Within DSH, InAl3Ga3P4Sb3 (space group Cm) is found to have a calculated Eg^dir of 0.993 eV. Si3C (space group C2/m) (+1.5% biaxial strain in the (001) plane) was studied in PBEsol, where its lattice parameter along the a axis equals 12.93 Å, its b-axis lattice constant equals 3.381 Å, its c lattice constant equals 6.009 Å, its theoretical density equals 2.708 g/cm^3, its ⟨dNN⟩ equals 1.972 Å and its minimum first-shell distance around Si equals 2.001 Å. titanium tantalum aluminum nitride (Ti3TaAl2N2) (space group P3m1) was studied in PBEsol (remark: without LO-TO splitting), where its highest optical phonon frequency at Γ equals 610 cm⁻¹. Within PBEsol, Cu6InSn intermetallic (space group Fm-3m) (remark: without LO-TO splitting) is found to have a highest optical phonon frequency at Γ of 229 cm⁻¹. Within r2SCAN, Ni3CuPt2 intermetallic (space group C2/m) is found to have a net magnetization of 0.47 μB per atom. strontium titanium antimonide (SrTiSb) (space group I4/mmm) ((110) biaxial strain, ε = -0.5%) was studied in OFR2, where its volume equals 26.7 Å3/atom. Within rev-vdW-DF2, Ga2BNP2 (space group Cm) is found to have a calculated VBM–CBM gap of 0.32 eV. Within MACE-MPA-0+D3(BJ) (machine-learned potential), magnesium telluride (MgTe) (space group F-43m) ((001) biaxial strain, ε = +1.6%) is found to have an E_strained − E_unstrained of 1.579 meV per atom and a ⟨σ∥⟩ (tension positive) of 0.465 GPa. Within HSE06, CoNiAl2 (space group Cm) (on the lattice of PtNiAl2) is found to have a net magnetization of 0.40 μB per atom. Within PET-OMAD-S (machine-learned potential), In4AlP4As (space group Imm2) is found to have a bulk modulus K of 65 GPa. Within r²SCAN+SOC, Sc3Sb2Te (space group P-3m1) is found to have a ΔHf of -1.22 eV atom⁻¹. indium aluminum selenide (InAlSe3) (space group Cc) was studied in evGW@r²SCAN, where its calculated VBM–CBM gap equals 2.80 eV. In3Al3N5Sb (space group Cm) was studied in PBEsol, where its ΔHf equals -0.40 eV atom⁻¹. Within HSE06, Hg3NBr3 (space group Pm) (constrained to the Hg3NI3 lattice) is found to have a calculated VBM–CBM gap of 1.34 eV. Within PBEsol, Cd3Mn3Se4Te2 (space group P3m1) (remark: not the ground state) is found to have a DOS within ~0.4 eV of EF of 0.307 states/eV per atom, a spin polarization near the Fermi level of -73.25 % and a maximum atom-resolved spin moment of 4.351 μ_B. Al2B2P3Sb (space group R3m) was studied in r²SCAN+SOC, where its ΔHf equals -0.24 eV atom⁻¹. Zr2NbMo5 intermetallic (space group C2/m) was studied in HSE06, where its volume equals 17.0 Å3/atom. Within r²SCAN+rVV10, V5Cu intermetallic (space group Cmmm) is found to have a volume of 12.9 Å3/atom. 2H-SiC (space group P63mc) was studied in r²SCAN+D4, where its static εr equals 10.0. As measured, SiC (phase not stated) has a static permittivity of 10 (300 K). CaMgLa2 (space group Fm-3m) was studied in MACE-MPA-0 (machine-learned potential), where its ΔHf equals 0.01 eV atom⁻¹. Y2HfNbSi2 (space group P-4m2) was studied in PBEsol, where its ΔHf equals -0.68 eV atom⁻¹. Within PBEsol, Mg3Y2Zr intermetallic (space group P4/mmm) is found to have a room-temperature resistivity of 105.7 μΩ·cm. Within PBEsol, W3NbC2Si2 (space group P3m1) (remark: without LO-TO splitting) is found to have a highest optical phonon frequency at Γ of 631 cm⁻¹. Zn2AuCu intermetallic (space group P4/mmm) (constrained to the Pt2AuCu lattice) was studied in r2SCAN, where its (ρλ)_ab equals 7.927 10⁻¹⁶ Ω m² and its ρλ product along [001] equals 9.361 10⁻¹⁶ Ω m². Li2TeS (space group Cm) was studied in AFQMC, where its cohesion energy equals 3.122 eV atom⁻¹. Within HSE06, CaPt2B2C (space group I4/mmm) is found to have a calculated VBM–CBM gap of 0.00 eV. pyrite IrO2 was studied in PBEsol, where its electron-phonon coupling constant λ equals 0.346 and its electron MFP at 300 K equals 5.161 nm. scandium tin selenide (Sc2SnSe) (space group R-3m) was studied in r2SCAN (remark: doubtful: it relaxed to a cell whose proportions differ from the given one's by over 8%), where its DOS within ~0.2 eV of EF equals 0.362 states/eV per atom and its Fermi-surface average of vF equals 4.373 10⁵ m/s. Within r2SCAN, LaRhGe (space group P-6m2) (on the lattice of LaNiGe) is found to have a (ρλ)_ab of 11.75 10⁻¹⁶ Ω m² and a ρλ product along [001] of 15.23 10⁻¹⁶ Ω m². Within PBEsol, Ta2NbV3Mn6 intermetallic (space group Cmmm) ((010) biaxial strain, ε = +1%) is found to have a DOS within ~0.4 eV of EF of 0.516 states/eV per atom, an E_strained − E_unstrained of 2.966 meV per atom and a ⟨σ∥⟩ (tension positive) of 3.692 GPa. Within HSE06, lanthanum rhodium nickel boride (LaRh2NiB) (space group P4/mmm) is found to have a volume of 14.7 Å3/atom. Within HSE06, NaLi2Se2S7 (space group Imm2) is found to have a ΔHf of -0.40 eV atom⁻¹.